With ωB97X-D3(BJ), we obtain for gaseous Hf(vinyl)4⁺ (doublet, rearranged, cation of: tetravinylhafnium) a shortest Hf-C distance of 2.140 Å.
Calculations on HfI4 adsorbed on a full inhibitor layer of butylphosphonic acid (bound by BuPO3H2 + OH* → PC4H10O3* + H2O; 3.3 per nm²), less one molecule per cell, on amorphous HfO2 surface bearing 6.7 OH groups per nm² (supercell area of 1.19 nm²) with transition-state theory on rev-vdW-DF2//r²SCAN+rVV10 (remark: not checked against measurements; one patch of a glass that a learned potential made; with estimated vibrations) yield a Arrhenius activation energy of molecular desorption (250 °C) of 1.26 eV, a log10 of the rate constant of molecular desorption in s⁻¹ (150 °C) of 3.1, a log10 of the rate constant of molecular desorption in s⁻¹ (250 °C) of 6.0 and a log10 of the rate constant of molecular desorption in s⁻¹ (350 °C) of 7.9.
With PBEsol on HSE06 geometries, we obtain for interstitial carbon (C_i) in aluminum nitride (charge 0, spin 1, about Cs symmetry, nucleus: Al with 4 N at 1.81 to 1.87 Å, 2.81 Å from the atom with the most spin) (remark: the ground state is unsure) a quadrupole coupling eQVzz/h of ²⁷Al of 6.11 MHz and a net spin on the atom (in its Voronoi cell) of 0.046 electrons.
Calculations on carbon substituting for gallium (CGa) in beta-gallium oxide in C2/m, monoclinic (tetrahedral Ga site, +1 charge state, off-center C) with r2SCAN yield a distance from C to O (the nearest O among the neighbors of C and of its starting site) of 1.29 Å, a stretching force constant between C and O (the nearest O among the neighbors of C and of its starting site) of 33.6 eV/Å², a distance from C to O (the 2nd to 3rd nearest O among the neighbors of C and of its starting site) of 1.31 Å, a stretching force constant between C and O (the 2nd to 3rd nearest O among the neighbors of C and of its starting site) of 26.6 eV/Å², a distance from C to O (the 4th nearest O among the neighbors of C and of its starting site) of 2.57 Å and a stretching force constant between C and O (the 4th nearest O among the neighbors of C and of its starting site) of -1.8 eV/Å².
With LAK on r²SCAN geometries, we obtain for an O atom (bonded to 1 In, 1 Ga and 1 Zn; 2.51 Å from the defect) at interstitial H (charge +1; as a hydroxyl; nearest metals Zn at 2.3 Å, In at 2.5 Å, Zn at 2.6 Å, In at 2.6 Å and In at 2.8 Å) in amorphous In-Ga-Zn oxide (In:Ga:Zn = 2:2:1) (remark: such values missed their lab check; a learned potential made the glass) a quadrupole coupling C_Q of ¹⁷O of 5.09 MHz.
With r²SCAN+rVV10, we obtain for a C atom (in CH3O; bonded to 3 H and O) of reacted SiMe3(OMe) (split into C3H9Si (on O) and CH3O (on Mo)) on Mo(110), with half a layer of O in threefold hollows (2×1) (coverage 0.89 per nm²) (remark: other products may be lower) a bond length C-H of 1.09 Å, a bond length C-O of 1.44 Å and a height above the adsorbate-free surface's top heavy atom of 1.7 Å.
Calculations on a Zn atom (bonded to 4 O; 3.83 Å from the defect) at interstitial H (charge +1; as a hydroxyl; nearest metals Zn at 2.5 Å, Zn at 2.5 Å, Zn at 2.6 Å, Zn at 2.6 Å and Zn at 2.6 Å) in a-InZnO (In:Zn = 1:3) with LAK on r²SCAN geometries (remark: such values missed their lab check; a learned potential made the glass; includes a lasting rearrangement of the glass) yield a quadrupole coupling C_Q of ⁶⁷Zn of 13.9 MHz.
Calculations on one Xe atom in amorphous SiOCN (hydrogen content 11 at.%, cell composition Si40O40N18C10H14) (static, min.-energy site, 1 cell, d(center–nearest atom) = 2.84 Å in pristine glass, min. contact d(Xe···H) = 2.87 Å) with r²SCAN+rVV10 (remark: the glass is a bond-switching model) yield a harmonic wavenumber of the guest with the glass held still (highest mode) of 60 cm-1, a harmonic wavenumber of the guest with the glass held still (2nd highest mode) of 40 cm-1 and a harmonic wavenumber of the guest with the glass held still (3rd highest mode) of 20 cm-1.
Calculations on the initial uptake of (cyclopentadienyl)tris(dimethylamido)hafnium after the inhibitor (dimethylamino)trimethylsilane (100 Pa; a full layer wherever it stays) on clean (110) surface of tungsten in comparison with amorphous SiO2 bearing 4.1 OH per square nanometer (precursor gas at 10 Pa) with transition-state theory on optB88-vdW//r²SCAN+rVV10 (no better than guessing on published processes) (remark: r2SCAN+rVV10 missed its lab check on sticking probabilities; first steps on ideal surfaces, not a film's selectivity; one patch of a glass that a learned potential made; the slab has a lower form; this approach missed its lab check on selectivity; uptake on SiO2 is rough; uptake on W(110) is rough) yield a log10 of the uptake rate on W(110) over that on SiO2 (150 °C) of 11.8 and a log10 of the uptake rate on W(110) over that on SiO2 (250 °C) of 9.1.
With harmonic transition-state theory on optB88-vdW//rev-vdW-DF2, we obtain for the elementary step SiClI2* → SiI2* + Cl* on the Si-terminated (210) surface of TiSi (cell with b < c < a) (remark: the same calculation in rev-vdW-DF2 missed its lab check on barriers; only an estimate, as no saddle converged) a log10 of the forward rate constant in s⁻¹ (200 °C) of 13.0, a log10 of the forward rate constant in s⁻¹ (300 °C) of 13.1 and a log10 of the forward rate constant in s⁻¹ (400 °C) of 13.1.
Calculations on an O atom (bonded to 2 In, 1 Ga and 1 Zn; to 2 In and 1 Ga without the defect; 3.34 Å from the defect) at an O vacancy (charge 0; the missing O was bonded to 3 In and 1 Zn; nearest metals In at 1.8 Å, Zn at 1.8 Å, In at 2.2 Å, In at 2.9 Å and Zn at 3.7 Å) in amorphous oxide with a metal composition of In:Ga:Zn = 1:1:2 with LAK on r²SCAN geometries (remark: such values missed their lab check; a learned potential made the glass) yield a quadrupole coupling C_Q of ¹⁷O of 3.87 MHz.
With TASK, we obtain for extra H atom at an interstitial site near the amorphous HfO2/amorphous Al2O3 interface (distance to interface 2 = 4.5 Å, in a-HfO2, CN(O) = 1 at q = +1, CN(Hf) = 2 at q = -1) (remark: one site in one model; not converged with the cell's size; the same calculation in HSE06 missed its lab check) a transition level above valence band of amorphous HfO2 (+1/-1) of 2.78 eV.